- PtAl4Ge, (101) film, about 14 Å thick (on the ordered crystal's own axes), with In for the outermost Al: DFT-PBEsol density of states within about 0.2 eV of the Fermi energy 0.321 states/eV per atom